crystal  symmetry  case  theory  remark  result
Co5Mo  Cmmm  on the lattice of FeCo5  LDA  -  density of states within about 0.2 eV of the Fermi level 1.472 states/eV per atom; spin polarisation near the Fermi level -10.41 %; largest spin moment on one atom 0.889 μB
C14H6Mn2O6  P-1  -  LDA+U  -  theoretical band gap 2.78 eV
ScTlS2  R-3m  -  HSE06  -  theoretical smallest direct gap 2.629 eV; hole mass (harmonic mean over directions) 0.319 m_e
Al7Ag2LaCa2  R-3m  -  PBEsol  -  formation energy -0.38 eV per atom
MnCaF6  P312  -  HSE06  -  theoretical band gap 5.38 eV
SrSbAsO6  P312  +4.5% shear strain between [1-100] and [0001]  TASK  -  median energy of the optical transitions 12.01 eV
ZrSrSe3  Pnma  -1% uniaxial strain along [001]  PBEsol  -  energy relative to the unstrained cell 0.531 meV/atom; uniaxial stress, positive in tension -0.659 GPa
Hf5ZrSe8  P1  -1% uniaxial strain along [001]  WC  -  theoretical band gap 0.00 eV
TiNbMo2S8  P-6m2  -  HSE06+D3(BJ)  -  theoretical band gap 0.00 eV
SnCdPb2Te4  Cmme  -  PET-OMat-S (machine-learned potential)  -  shear modulus (Hill average) 18.68 GPa; Young's modulus (Hill average) 48.41 GPa; highest zone-centre vibration of the computed cell 116.0 cm⁻¹; energy relative to the I4/mmm order -9.697 meV/atom; Poisson's ratio (Hill average) 0.296; longitudinal speed of sound in a polycrystal 2.984 km/s
ordered Hg0.5Zn0.5Se  Cm  +0.75% uniaxial strain along [11-20]  PBEsol  doubtful: it relaxed to a cell whose proportions differ from the given one's by over 8%  volume 25.6 Å³ per atom
MnBAsO  Pmc21  -  PBEsol  -  volume 13.1 Å³ per atom